{"formula": "L12 FePd3", "case": "Sb dopant on a Fe site (Sb_Fe), 11.1% Sb doping", "xc": "DFT (PBEsol)", "density of states within about 0.4 eV of the Fermi level [states/eV per atom]": 0.998, "spin polarisation near the Fermi level [%]": -49.63, "net spin moment of the cell [μB]": 34.11, "largest spin moment on one atom [μB]": 3.320}
{"formula": "Rb3HCl2", "sg": "P-3m1", "case": "(11-20) surface, 9.0 Å film", "xc": "HSE06 hybrid DFT", "calculated band gap [eV]": 3.59}
{"formula": "ScRhAs", "sg": "P-62m", "case": "(10-10) surface, 17.0 Å film", "xc": "r2SCAN+SOC", "density of states within about 0.2 eV of the Fermi level [states/eV per atom]": 0.648}
{"formula": "YbCeSe3", "sg": "Cmcm", "case": "(100) surface, 8.0 Å film", "xc": "HSE06 hybrid DFT", "calculated smallest direct gap [eV]": 0.448}
{"formula": "ScHfZn2", "sg": "P4/mmm", "case": "(110) surface, 9.2 Å film", "xc": "r2SCAN meta-GGA", "work function [eV]": 3.95}
{"formula": "cubic WCrFeAl intermetallic", "sg": "F-43m", "case": "(110) face, 6.2 Å thin film", "xc": "r2SCAN meta-GGA", "net magnetic moment [μB/atom]": 0.92}
{"formula": "orthorhombic barium tungsten oxide Ba2WO5", "sg": "Pnma", "case": "Sc dopant on a W site (Sc_W), on 1 of 4 sublattice sites", "xc": "HSE06 hybrid DFT", "lattice constant a [Å]": 7.590, "lattice constant b [Å]": 5.744, "lattice constant c [Å]": 11.50, "mean distance from the doped site to its 6 nearest neighbours [Å]": 2.061, "change in volume per atom [%]": 2.003}
{"formula": "trigonal Ta2W4CN5", "sg": "P3m1", "case": "Ti dopant on a W site (Ti_W) (site 1 of 4), 6.25% Ti doping", "xc": "vdW-DF2", "density of states within about 0.4 eV of the Fermi level [states/eV per atom]": 0.365}
{"formula": "triclinic MnAs2F12", "sg": "P-1", "xc": "rVV10", "formation energy [eV/atom]": -2.18}
{"formula": "NaMgSO4F", "sg": "C2/c", "case": "neutral F vacancy, 32-atom cell, from the pure elements", "xc": "DFT (PBEsol)", "formation energy [eV]": 6.68}
{"formula": "tetragonal Zr5RuFe4 intermetallic", "sg": "P4/mmm", "case": "(101) face, 9.3 Å thin film", "xc": "DFT (PBEsol)", "calculated band gap [eV]": 0.00}
{"formula": "trigonal titanium tin sulfide TiSn3S8", "sg": "P-3m1", "case": "Se dopant on a S site (Se_S) (site 3 of 4), on 1 of 24 sublattice sites", "xc": "DSH", "calculated widest gap near the Fermi level [eV]": 1.607, "calculated gap between filled and empty levels [eV]": 1.607}
{"formula": "MgCdS2", "case": "(010) film, about 13 Å thick, with Zn for the outermost Mg", "xc": "HISS", "electron affinity [eV]": 4.46}
{"formula": "tetragonal iron silicide Fe7Si(100) surface", "sg": "I4/mmm", "case": "9.8 Å thin film", "xc": "DFT (PBEsol)", "work function [eV]": 5.02}
{"formula": "cubic potassium vanadium chloride KVCl6", "sg": "F-43m", "case": "neutral K vacancy (Vac_K), relative to the pure elements, supercell of 32 atoms", "xc": "r2SCAN meta-GGA", "formation energy [eV]": 5.48}
{"formula": "cubic ZrCu2Ga intermetallic", "sg": "Fm-3m", "case": "(110) face, 8.7 Å thin film", "xc": "r2SCAN meta-GGA", "work function [eV]": 4.51}